1. K<sub>3</sub>S<sub>3</sub>Cl (Ama2, orthorhombic): DD-r²SCANH DD-r²SCANH E<sub>g</sub>(min. direct) − E<sub>g</sub>(fundamental) 0.01 eV
2. BeF<sub>6</sub> (I4/mmm, tetragonal): DD-r²SCANH DD-r²SCANH E<sub>g</sub>(min. direct) − E<sub>g</sub>(fundamental) 0.68 eV
3. CsNa<sub>2</sub>CuO<sub>2</sub> (I4/mmm, tetragonal): DD-r²SCANH with spin-orbit coupling DD-r²SCANH E<sub>g</sub>(min. direct) − E<sub>g</sub>(fundamental) 0.30 eV
4. K2MgTe2 (Ibam): DD-r²SCANH with spin-orbit coupling DD-r²SCANH E<sub>g</sub>(min. direct) − E<sub>g</sub>(fundamental) 0.00 eV
5. RbNbB<sub>2</sub>O<sub>6</sub> (Pmn2<sub>1</sub>, orthorhombic): DD-r²SCANH with spin-orbit coupling DD-r²SCANH E<sub>g</sub>(min. direct) − E<sub>g</sub>(fundamental) 0.30 eV
6. hexagonal lanthanum bromide: DD-r²SCANH with spin-orbit coupling DD-r²SCANH E<sub>g</sub>(min. direct) − E<sub>g</sub>(fundamental) 0.00 eV
7. AgTiO<sub>2</sub>F (Ima2, orthorhombic): DD-r²SCANH with spin-orbit coupling DD-r²SCANH E<sub>g</sub>(min. direct) − E<sub>g</sub>(fundamental) 0.11 eV
8. RbBiO<sub>2</sub> (C2/c, monoclinic): DD-r²SCANH with spin-orbit coupling DD-r²SCANH E<sub>g</sub>(min. direct) − E<sub>g</sub>(fundamental) 0.00 eV
9. CsInCl3 (Fm-3m): DD-r²SCANH with spin-orbit coupling DD-r²SCANH E<sub>g</sub>(min. direct) − E<sub>g</sub>(fundamental) 0.62 eV
10. double perovskite Ba<sub>2</sub>CdTeO<sub>6</sub>: DD-r²SCANH with spin-orbit coupling DD-r²SCANH E<sub>g</sub>(min. direct) − E<sub>g</sub>(fundamental) 0.00 eV
11. dreyerite (bismuth vanadate): DD-r²SCANH with spin-orbit coupling DD-r²SCANH E<sub>g</sub>(min. direct) − E<sub>g</sub>(fundamental) 0.00 eV
12. LiAg<sub>3</sub>O<sub>2</sub> (Ibam, orthorhombic): DD-r²SCANH with spin-orbit coupling DD-r²SCANH E<sub>g</sub>(min. direct) − E<sub>g</sub>(fundamental) 0.00 eV
13. Li<sub>2</sub>BaGeS<sub>4</sub> (I-42m, tetragonal): DD-r²SCANH with spin-orbit coupling DD-r²SCANH E<sub>g</sub>(min. direct) − E<sub>g</sub>(fundamental) 0.00 eV
14. alpha-SnSe (Pnma): DD-r²SCANH with spin-orbit coupling DD-r²SCANH E<sub>g</sub>(min. direct) − E<sub>g</sub>(fundamental) 0.30 eV
15. Ca<sub>4</sub>MgSi<sub>2</sub>N<sub>6</sub> (C2/m, monoclinic): DD-r²SCANH DD-r²SCANH E<sub>g</sub>(min. direct) − E<sub>g</sub>(fundamental) 0.42 eV
16. GaSb(PO4)2 (C2): DD-r²SCANH with spin-orbit coupling DD-r²SCANH E<sub>g</sub>(min. direct) − E<sub>g</sub>(fundamental) 0.03 eV